Calculated properties

[DFT-r2SCAN] monoclinic BiGe2Ir3TaTiV in #8, (010) surface plane: surface energy per unit area = 2.06 J/m2
[r2SCAN+rVV10] rhombohedral Bi12Ca16S20Sc15Ta in #160, (01-15) surface plane: surface energy per unit area = 0.79 J/m2
[DFT-r2SCAN] orthorhombic Ni5Pd in #65, (010) surface plane: surface energy per unit area = 2.16 J/m2
[DFT-r2SCAN] triclinic CrO24Sn7Sr8 in #2, (1-10) surface plane (remark: may be polar): surface energy per unit area = 1.40 J/m2